| Crystal | Space group | System | Method | Remark | Result | lab value |
|---|---|---|---|---|---|---|
| Ti<sub>7</sub>V | P-6m2 | - | MEAM (force field) | - | lowest optical phonon at the zone centre (negative if imaginary) 52.45 cm⁻¹ | - |
| Mg<sub>3</sub>ZnS<sub>3</sub>Se | Pmm2 | -2% biaxial strain in the (001) plane | PBEsol | - | lowest optical phonon at the zone centre (negative if imaginary) 52.59 cm⁻¹; mean electronic relative permittivity 4.744; long-wavelength refractive index (mean over directions) 2.178 | - |
| W<sub>2</sub>PtNi | Pmmm | +0.5% biaxial strain in the (001) plane | EAM (force field) | - | lowest optical phonon at the zone centre (negative if imaginary) 29.63 cm⁻¹ | - |
| Mn<sub>2</sub>PtNi | Pmmm | - | RPBE | doubtful | lowest optical phonon at the zone centre (negative if imaginary) 106.6 cm⁻¹ | - |
| cubic zirconia | - | - | PBEsol | - | lowest optical phonon at the zone centre (negative if imaginary) 246.6 cm⁻¹ | - |
| KLaTi<sub>2</sub>O<sub>6</sub> | P4/mmm | +2.4% biaxial strain in the (001) plane | PBEsol | doubtful | lowest optical phonon at the zone centre (negative if imaginary) -187.4 cm⁻¹ | - |
| zinc blende silicon carbide | - | -1% biaxial strain in the (001) plane | PBE+D3 | - | lowest optical phonon at the zone centre (negative if imaginary) 794.7 cm⁻¹ | - |
| Zn<sub>2</sub>HfSnO<sub>6</sub> | R3 | - | PBE | - | lowest optical phonon at the zone centre (negative if imaginary) 40.65 cm⁻¹ | - |
| SrHfSe<sub>6</sub> | - | 2D sheet | PBE | - | lowest optical phonon at the zone centre (negative if imaginary) 30.51 cm⁻¹ | - |
| TlInBi<sub>2</sub> | P4/mmm | - | MACE-MPA-0 (machine-learned potential) | - | lowest optical phonon at the zone centre (negative if imaginary) 34.50 cm⁻¹ | - |
| tungsten trioxide (WO<sub>3</sub>) | Pm-3m | - | LDA | doubtful | lowest optical phonon at the zone centre (negative if imaginary) -311.5 cm⁻¹ | - |
| LaSnAlTiO<sub>6</sub> | F-43m | - | MACE-MPA-0 (machine-learned potential) | - | lowest optical phonon at the zone centre (negative if imaginary) -129.8 cm⁻¹ | - |
| Al3PAsSb | Imm2 | - | r2SCAN | - | lowest optical phonon at the zone centre (negative if imaginary) 78.01 cm⁻¹ | - |
| KZnP | P63/mmc | +1% biaxial strain in the (0001) plane | revPBE | - | lowest optical phonon at the zone centre (negative if imaginary) 49.71 cm⁻¹ | - |
| tetragonal lead titanate | P4mm | - | LDA | - | lowest optical phonon at the zone centre (negative if imaginary) 78.74 cm⁻¹ | - |
| RePt<sub>3</sub>SSe<sub>7</sub> | P3m1 | - | GFN1-xTB (tight binding) | - | lowest optical phonon at the zone centre (negative if imaginary) -96.79 cm⁻¹ | - |
| In<sub>2</sub>GaAs<sub>3</sub> | I-4m2 | - | PBEsol+D3 | - | lowest optical phonon at the zone centre (negative if imaginary) 45.72 cm⁻¹ | - |
| LiPb<sub>2</sub>ReO<sub>6</sub> | Fm-3m | - | rSCAN | doubtful | lowest optical phonon at the zone centre (negative if imaginary) -150.2 cm⁻¹ | - |
| MnCo4Ni3 | P-4m2 | - | SevenNet-l3i5 (machine-learned potential) | - | lowest optical phonon at the zone centre (negative if imaginary) 129.3 cm⁻¹ | - |
| zinc tin nitride (ZnSnN<sub>2</sub>) | P3m1 | - | MACE-MPA-0 (machine-learned potential) | - | lowest optical phonon at the zone centre (negative if imaginary) 79.34 cm⁻¹ | - |
| K<sub>2</sub>FeCoSe<sub>4</sub> | C2 | - | MACE-MPA-0 (machine-learned potential) | - | lowest optical phonon at the zone centre (negative if imaginary) 42.74 cm⁻¹ | - |
| wurtzite CuCl | P63mc | -1% uniaxial strain along [1-100] | PET-OMat-S+D3(BJ) (machine-learned potential) | - | lowest optical phonon at the zone centre (negative if imaginary) 25.22 cm⁻¹ | - |
| Hf<sub>3</sub>Ti<sub>5</sub>N<sub>8</sub> | P2/m | - | PET-OMat-S (machine-learned potential) | - | lowest optical phonon at the zone centre (negative if imaginary) 92.46 cm⁻¹ | - |
| ZnSn<sub>5</sub>Se<sub>6</sub> | Cmm2 | - | PET-MAD-S 1.6 (machine-learned potential) | - | lowest optical phonon at the zone centre (negative if imaginary) -46.62 cm⁻¹ | - |
| Sn<sub>3</sub>Si<sub>5</sub> | P-43m | - | PET-OMAD-S (machine-learned potential) | - | lowest optical phonon at the zone centre (negative if imaginary) 59.37 cm⁻¹ | - |
| C11b niobium disilicide | - | - | optB88-vdW | - | lowest optical phonon at the zone centre (negative if imaginary) 237.4 cm⁻¹ | - |
| Ti<sub>2</sub>PdCu | Pmm2 | - | EAM (force field) | - | lowest optical phonon at the zone centre (negative if imaginary) 79.91 cm⁻¹ | - |
| MgZn<sub>4</sub>Se<sub>2</sub>Te<sub>3</sub> | I-4m2 | - | PET-MAD-S 1.6 (machine-learned potential) | - | lowest optical phonon at the zone centre (negative if imaginary) 44.14 cm⁻¹ | - |
| Pt<sub>2</sub>ZnSn | F-43m | at 16 GPa | rev-vdW-DF2 | - | lowest optical phonon at the zone centre (negative if imaginary) 113.5 cm⁻¹ | - |
| cadmium chloride (CdCl<sub>2</sub>) | R-3m | +1.5% biaxial strain in the (0001) plane | PBE+D3(BJ) | - | lowest optical phonon at the zone centre (negative if imaginary) 125.8 cm⁻¹; mean electronic relative permittivity 3.465; long-wavelength refractive index (mean over directions) 1.861; birefringence (extraordinary less ordinary index) -0.175 | unstrained CdCl2 (R-3m): refractive index 1.85 (at 589 nm, middle principal value) |
| vanadium disulfide (VS<sub>2</sub>) | - | 2D sheet | MACE-MPA-0 (machine-learned potential) | - | lowest optical phonon at the zone centre (negative if imaginary) 183.4 cm⁻¹ | - |
| SnCSi<sub>6</sub> | R3m | - | PBEsol | - | lowest optical phonon at the zone centre (negative if imaginary) 89.44 cm⁻¹ | - |